Simulation summary

Within DFT (LDA), the (010) surface of VMo2 (space group Cmcm) (19.5 Å film) (remark: doubtful: it includes the strain energy of another functional's geometry) is found to have a surface energy σ of 3.29 J/m^2.

Within HISS, B19 TiAu is found to have a calculated band gap of 0.00 eV.

Zr substituting for Ti (site 2 of 3) in SrPb2Ti3O9 (space group Pm) (1 in 6) was studied in DFT-PBEsol (remark: doubtful: the cell isn't fully relaxed), where its substitutional energy equals -0.60 eV.

Within DFT-r2SCAN, the (0001) surface of Fe3Co4Ge2 (space group P-3m1) (7.4 Å film) is found to have a net spin moment of 1.59 Bohr magnetons per atom.

A (110) film of ScZrPtPd (about 9 Å thick, with Ag for the outermost Pd) was studied in N12, where its vacuum work function equals 3.38 eV.

Neutral fluorine in an interstitial position in Rb2TeO4 (space group I4/mmm) (35-atom cell) was studied in DFT-PBEsol, where its calculated largest spacing between adjacent energy levels near the Fermi level equals 1.169 eV and its calculated E_LUMO − E_HOMO equals 0.000 eV.

Within HSE12, the Ti5Cu (100) surface (space group Cmmm) (8.0 Å film) is found to have a vacuum work function of 3.73 eV.

Within DFT-HSE06, a (110) film of NbRuRhAl (about 8 Å thick, with Cu for the outermost Al) is found to have a mean density of states in a window of roughly ±0.2 eV centred on EF of 0.466 states/eV per atom.

LaTi2Ga4 (space group I4/mmm) was studied in DFT-r2SCAN, where its ΔEf equals -0.54 eV atom⁻¹.

the alpha-TeO2 (101) surface (space group P4_12_12) (4.1 Å film) was studied in DFT (LDA), where its calculated band gap equals 2.13 eV. Measurements on bulk TeO2 (α, P41212) find an optical gap of 3.75 eV.

Within vdW-DF3-opt1, In3Te2 (space group R-3m) is found to have a mean density of states in a window of roughly ±0.2 eV centred on EF of 0.345 states/eV per atom.

Gallium on the zinc site in Cs2ZnPo2 (space group C2/c) (1 in 6) was studied in optB86b-vdW, where its calculated largest spacing between adjacent energy levels near the Fermi level equals 0.993 eV and its calculated E_LUMO − E_HOMO equals 0.030 eV.

Within DFT (LDA), a freestanding sheet of W2Se3Te (space group Pm) (2 layers) (remark: doubtful) is found to have a vacuum work function of 5.45 eV.

Within DFT-r2SCAN, a neutral niobium monovacancy in YNbNi2Sn2 (space group R3m) (24-atom cell, from the pure elements) is found to have a formation enthalpy of 3.42 eV.

Within PBEsol+DMFT, Mn2Hf2ZrS8 (space group C2) is found to have a highest long-lived on-site d-electron moment in the paramagnetic (PM) phase of 4.756 μB and a maximum short-time (τ = 0) d-shell moment of 4.782 μB.

Within HSE03, manganese on the aluminum site (site 1 of 3) in ZrGa2-type TiAl2 (1 in 24) is found to have a mean density of states in a window of roughly ±0.4 eV centred on EF of 0.397 states/eV per atom, a near-EF spin polarization of -2.75 % and a largest local magnetic moment (spin contribution) of 4.041 μB.